Compound  Symmetry  System  Method  Calculated smallest direct gap [eV]
In4AlPSb4  Imm2  (100) surface, 8.9 Å film  HSE06  1.423